First-principles data

With MACE-MPA-0 (machine-learned potential), we obtain for InGaAl6N8 (space group C2/m) (remark: without LO-TO splitting) a top optical phonon of 756 cm-1.